{"compound": "cubic ordered Mg0.25Zn0.75Se", "space_group": "P-43m", "system": "Cd(Zn), atomically ordered alloy, each species in equilibrium with its pure elemental phase", "method": "rev-vdW-DF2 with HSE06 band edges", "remark": "not checked against measurements", "defect formation energy E^f for a mid-gap Fermi level [eV]": 0.31, "energetically most favorable charge state, Fermi level halfway between VBM and CBM [e]": 0.00}
{"compound": "orthorhombic ordered Mg0.5Zn0.5O", "space_group": "Pmc21", "system": "Ga(Zn), atomically ordered alloy, each species in equilibrium with its pure elemental phase", "method": "rev-vdW-DF2 with HSE06 band edges", "remark": "not checked against measurements", "defect formation energy E^f for a mid-gap Fermi level [eV]": -1.65, "energetically most favorable charge state, Fermi level halfway between VBM and CBM [e]": 1}
{"compound": "B-Ta2O5", "space_group": "C2/c", "system": "interstitial As, with the pure elements as reservoirs", "method": "HSE06", "remark": "a lower state may be missing; an unsure finite-size correction; not checked against measurements", "defect formation energy E^f for a mid-gap Fermi level [eV]": 0.29}
{"compound": "ferroelectric SBT", "system": "Ru(Bi), under the most favourable growth conditions for the dopant, Δμ_Ru = 0 eV and Δμ_Bi = -0.68 eV relative to the elemental phases", "method": "r2SCAN with HSE06 band edges", "remark": "not checked against measurements", "defect formation energy E^f for a mid-gap Fermi level [eV]": 1.52}
{"compound": "Al4Sb3As", "space_group": "P-43m", "system": "interstitial Ag, an ordered alloy, with the pure elements as reservoirs", "method": "HSE06", "remark": "a lower state may be missing; not checked against measurements", "defect formation energy E^f for a mid-gap Fermi level [eV]": 1.06, "energetically most favorable charge state, Fermi level halfway between VBM and CBM [e]": 1, "defect formation energy ΔH_D,q (q = +1, E_F = E_V) [eV]": 0.34, "defect formation energy ΔH_D,q (q = 0, E_F = E_V) [eV]": 1.73}
{"compound": "zinc-blende gallium antimonide", "space_group": "F-43m", "system": "Se(Sb), Δμ_i = 0 for all elements, relative to the elemental phases", "method": "HSE06", "remark": "an unsure finite-size correction; not checked against measurements", "defect formation energy E^f for a mid-gap Fermi level [eV]": -0.12, "energetically most favorable charge state, Fermi level halfway between VBM and CBM [e]": 1, "defect formation energy ΔH_D,q (q = +1, E_F = E_V) [eV]": -0.56}
{"compound": "zircon-type ZrSiO4", "system": "P(i), Δμ_i = 0 for all elements, relative to the elemental phases", "method": "rev-vdW-DF2 with HSE06 band edges", "remark": "a lower state may be missing; an unsure finite-size correction; not checked against measurements", "defect formation energy E^f for a mid-gap Fermi level [eV]": 5.40, "energetically most favorable charge state, Fermi level halfway between VBM and CBM [e]": 3}
{"compound": "B1 lead(II) sulfide", "system": "Ar(i), Δμ_i = 0 for all elements, relative to the elemental phases", "method": "r2SCAN+rVV10 with HSE06 band edges", "remark": "a lower state may be missing; not checked against measurements", "defect formation energy E^f for a mid-gap Fermi level [eV]": 3.14, "energetically most favorable charge state, Fermi level halfway between VBM and CBM [e]": 0.00}
{"compound": "rhombohedral BTO", "system": "Sc(Ti), Δμ_i = 0 for all elements, relative to the elemental phases", "method": "HSE06", "remark": "a hybrid suits this metal reservoir poorly; not checked against measurements", "defect formation energy E^f for a mid-gap Fermi level [eV]": 0.15, "energetically most favorable charge state, Fermi level halfway between VBM and CBM [e]": -1, "defect formation energy ΔH_D,q (q = +1, E_F = E_V) [eV]": 0.80, "defect formation energy ΔH_D,q (q = -1, E_F = E_V) [eV]": 2.23}
{"compound": "rhombohedral LaAlO3", "space_group": "R-3c", "system": "Co on Al's site, with the pure elements as reservoirs", "method": "r2SCAN with HSE06 band edges", "remark": "not checked against measurements", "defect formation energy E^f for a mid-gap Fermi level [eV]": 5.20, "energetically most favorable charge state, Fermi level halfway between VBM and CBM [e]": 0.00}
{"compound": "Ga3AlP4", "space_group": "P-43m", "system": "interstitial Si, an ordered alloy, with the pure elements as reservoirs", "method": "HSE06", "remark": "a lower state may be missing; the guest may have taken a host atom's site; not checked against measurements", "defect formation energy E^f for a mid-gap Fermi level [eV]": 4.53, "energetically most favorable charge state, Fermi level halfway between VBM and CBM [e]": 0.00, "defect formation energy ΔH_D,q (q = +4, E_F = E_V) [eV]": 1.28, "defect formation energy ΔH_D,q (q = 0, E_F = E_V) [eV]": 4.53, "defect formation energy ΔH_D,q (q = -2, E_F = E_V) [eV]": 8.55}
{"compound": "1T-hafnium disulphide", "system": "Bi(S), under the most favourable growth conditions for the dopant, Δμ_Bi = 0 eV and Δμ_S = -1.85 eV relative to the elemental phases", "method": "r2SCAN+rVV10 with HSE06 band edges", "remark": "not checked against measurements", "defect formation energy E^f for a mid-gap Fermi level [eV]": 1.69}
{"compound": "tetragonal ordered Ga0.5Al0.5Sb", "space_group": "P-4m2", "system": "Mn(Al), atomically ordered alloy, each species in equilibrium with its pure elemental phase", "method": "rev-vdW-DF2 with HSE06 band edges", "remark": "not checked against measurements", "defect formation energy E^f for a mid-gap Fermi level [eV]": 1.30, "energetically most favorable charge state, Fermi level halfway between VBM and CBM [e]": -1}
{"compound": "Mg3CdTe4", "space_group": "P-43m", "system": "interstitial Zn, an ordered alloy, with the pure elements as reservoirs", "method": "r2SCAN+rVV10 with HSE06 band edges", "remark": "a lower state may be missing; not checked against measurements", "defect formation energy E^f for a mid-gap Fermi level [eV]": 1.31, "energetically most favorable charge state, Fermi level halfway between VBM and CBM [e]": 2}
{"compound": "wurtzite InN", "space_group": "P63mc", "system": "Pb on In's site, with the pure elements as reservoirs", "method": "rev-vdW-DF2 with HSE06 band edges", "remark": "an unsure finite-size correction; not checked against measurements", "defect formation energy E^f for a mid-gap Fermi level [eV]": 0.61, "energetically most favorable charge state, Fermi level halfway between VBM and CBM [e]": 1}
{"compound": "ferroelectric lithium tantalate", "system": "Er(Li), Δμ_i = 0 for all elements, relative to the elemental phases", "method": "r2SCAN with HSE06 band edges", "remark": "the guest's 4f shell is frozen; not checked against measurements", "defect formation energy E^f for a mid-gap Fermi level [eV]": -4.14, "energetically most favorable charge state, Fermi level halfway between VBM and CBM [e]": 2}
{"compound": "orthorhombic antimony triselenide", "space_group": "Pnma", "system": "K(i), Δμ_i = 0 for all elements, relative to the elemental phases", "method": "HSE06", "remark": "a lower state may be missing; not checked against measurements", "defect formation energy E^f for a mid-gap Fermi level [eV]": -0.85, "energetically most favorable charge state, Fermi level halfway between VBM and CBM [e]": 1, "defect formation energy ΔH_D,q (q = +1, E_F = E_V) [eV]": -1.57}
{"compound": "wurtzite cadmium selenide", "system": "Ir(Cd), Δμ_i = 0 for all elements, relative to the elemental phases", "method": "r2SCAN+rVV10 with HSE06 band edges", "remark": "not checked against measurements", "defect formation energy E^f for a mid-gap Fermi level [eV]": 3.61, "energetically most favorable charge state, Fermi level halfway between VBM and CBM [e]": 0.00}
{"compound": "cubic ordered ZnSe0.25S0.75", "space_group": "P-43m", "system": "Mo(i), atomically ordered alloy, each species in equilibrium with its pure elemental phase", "method": "HSE06", "remark": "a lower state may be missing; a hybrid suits this metal reservoir poorly; not checked against measurements", "defect formation energy E^f for a mid-gap Fermi level [eV]": 3.84, "energetically most favorable charge state, Fermi level halfway between VBM and CBM [e]": 2, "defect formation energy ΔH_D,q (q = +3, E_F = E_V) [eV]": 0.07, "defect formation energy ΔH_D,q (q = +2, E_F = E_V) [eV]": 0.80, "defect formation energy ΔH_D,q (q = +1, E_F = E_V) [eV]": 2.43, "defect formation energy ΔH_D,q (q = 0, E_F = E_V) [eV]": 4.98}
{"compound": "cubic ordered Ga0.25Al0.75P", "space_group": "P-43m", "system": "W(Ga), atomically ordered alloy, each species in equilibrium with its pure elemental phase", "method": "rev-vdW-DF2 with HSE06 band edges", "remark": "not checked against measurements", "defect formation energy E^f for a mid-gap Fermi level [eV]": 3.29, "energetically most favorable charge state, Fermi level halfway between VBM and CBM [e]": 1}
{"compound": "cubic dysprosium sesquioxide", "system": "rhodium-on-dysprosium substitution, Wyckoff 8a site with 6 O neighbours, mean distance 2.28 Å, chemical potentials set to the elemental phases", "method": "rev-vdW-DF2 with HSE06 band edges", "remark": "the guest's 4f shell is frozen; not checked against measurements", "defect formation energy E^f for a mid-gap Fermi level [eV]": 8.06, "energetically most favorable charge state, Fermi level halfway between VBM and CBM [e]": 0.00}
{"compound": "cubic STO", "system": "Cd(Sr), Δμ_i = 0 for all elements, relative to the elemental phases", "method": "HSE06", "remark": "not checked against measurements", "defect formation energy E^f for a mid-gap Fermi level [eV]": 5.16, "energetically most favorable charge state, Fermi level halfway between VBM and CBM [e]": 0.00, "defect formation energy ΔH_D,q (q = +2, E_F = E_V) [eV]": 3.62, "defect formation energy ΔH_D,q (q = 0, E_F = E_V) [eV]": 5.16}
{"compound": "tetragonal PTO", "space_group": "P4mm", "system": "K(Pb), Δμ_i = 0 for all elements, relative to the elemental phases", "method": "HSE06", "remark": "not checked against measurements", "defect formation energy E^f for a mid-gap Fermi level [eV]": -1.40, "energetically most favorable charge state, Fermi level halfway between VBM and CBM [e]": -1, "defect formation energy ΔH_D,q (q = -1, E_F = E_V) [eV]": 0.16}
{"compound": "ferroelectric LN", "system": "K(i), Δμ_i = 0 for all elements, relative to the elemental phases", "method": "HSE06", "remark": "a lower state may be missing; the guest may have taken a host atom's site; not checked against measurements", "defect formation energy E^f for a mid-gap Fermi level [eV]": -0.20, "energetically most favorable charge state, Fermi level halfway between VBM and CBM [e]": 1, "defect formation energy ΔH_D,q (q = +1, E_F = E_V) [eV]": -2.76, "defect formation energy ΔH_D,q (q = 0, E_F = E_V) [eV]": 1.61}
{"compound": "rhombohedral Bi2Se3", "space_group": "R-3m", "system": "interstitial Ni, with the pure elements as reservoirs", "method": "r2SCAN+rVV10 with HSE06 band edges", "remark": "a lower state may be missing; not checked against measurements", "defect formation energy E^f for a mid-gap Fermi level [eV]": 0.45, "energetically most favorable charge state, Fermi level halfway between VBM and CBM [e]": 2}
{"compound": "zinc-blende BP", "space_group": "F-43m", "system": "Ba on B's site, with the pure elements as reservoirs", "method": "rev-vdW-DF2 with HSE06 band edges", "remark": "not converged with the cell's size; not checked against measurements", "defect formation energy E^f for a mid-gap Fermi level [eV]": 8.67, "energetically most favorable charge state, Fermi level halfway between VBM and CBM [e]": 0.00}
{"compound": "zinc-blende ZnS", "system": "Nb(Zn), Δμ_i = 0 for all elements, relative to the elemental phases", "method": "HSE06", "remark": "a hybrid suits this metal reservoir poorly; not checked against measurements", "defect formation energy E^f for a mid-gap Fermi level [eV]": 1.39, "energetically most favorable charge state, Fermi level halfway between VBM and CBM [e]": 1, "defect formation energy ΔH_D,q (q = +3, E_F = E_V) [eV]": -1.25, "defect formation energy ΔH_D,q (q = +2, E_F = E_V) [eV]": -1.03, "defect formation energy ΔH_D,q (q = +1, E_F = E_V) [eV]": -0.29, "defect formation energy ΔH_D,q (q = 0, E_F = E_V) [eV]": 2.41}
{"compound": "BiSbTe3", "space_group": "P2/m", "system": "As on Sb's site, an ordered alloy, with the pure elements as reservoirs", "method": "rev-vdW-DF2 with HSE06 band edges", "remark": "an unsure finite-size correction; not checked against measurements", "defect formation energy E^f for a mid-gap Fermi level [eV]": 0.35, "energetically most favorable charge state, Fermi level halfway between VBM and CBM [e]": 0.00}
{"compound": "cubic ordered In0.75Al0.25As", "space_group": "P-43m", "system": "Li(In), atomically ordered alloy, each species in equilibrium with its pure elemental phase", "method": "rev-vdW-DF2 with HSE06 band edges", "remark": "not checked against measurements", "defect formation energy E^f for a mid-gap Fermi level [eV]": 0.67, "energetically most favorable charge state, Fermi level halfway between VBM and CBM [e]": -2}
{"compound": "luzonite-type Ga0.75Al0.25As", "system": "P(Ga), atomically ordered alloy, each species in equilibrium with its pure elemental phase", "method": "r2SCAN with HSE06 band edges", "remark": "not checked against measurements", "defect formation energy E^f for a mid-gap Fermi level [eV]": 2.73, "energetically most favorable charge state, Fermi level halfway between VBM and CBM [e]": 1}
{"compound": "YAG (Y3Al5O12)", "space_group": "Ia-3d", "system": "Co on Y's site, with the pure elements as reservoirs", "method": "HSE06", "remark": "a hybrid suits this metal reservoir poorly; not checked against measurements", "defect formation energy E^f for a mid-gap Fermi level [eV]": 6.66, "energetically most favorable charge state, Fermi level halfway between VBM and CBM [e]": -1, "defect formation energy ΔH_D,q (q = +2, E_F = E_V) [eV]": 6.88, "defect formation energy ΔH_D,q (q = +1, E_F = E_V) [eV]": 7.29, "defect formation energy ΔH_D,q (q = 0, E_F = E_V) [eV]": 8.01, "defect formation energy ΔH_D,q (q = -1, E_F = E_V) [eV]": 9.80}
{"compound": "ordered Hf0.5Zr0.5O2", "space_group": "P-1", "system": "Co(Hf), atomically ordered alloy, each species in equilibrium with its pure elemental phase", "method": "HSE06", "remark": "a hybrid suits this metal reservoir poorly; not checked against measurements", "defect formation energy E^f for a mid-gap Fermi level [eV]": 7.43, "energetically most favorable charge state, Fermi level halfway between VBM and CBM [e]": -2, "defect formation energy ΔH_D,q (q = +3, E_F = E_V) [eV]": 7.71, "defect formation energy ΔH_D,q (q = +2, E_F = E_V) [eV]": 8.18, "defect formation energy ΔH_D,q (q = -1, E_F = E_V) [eV]": 10.80, "defect formation energy ΔH_D,q (q = -2, E_F = E_V) [eV]": 12.88}